Calculated properties

## Ta5W3 (space group Im-3m, #229)
DFT-PBEsol results
remark: doubtful
ΔE_mix vs. Im-3m W and Im-3m Ta: -69.22 meV atom⁻¹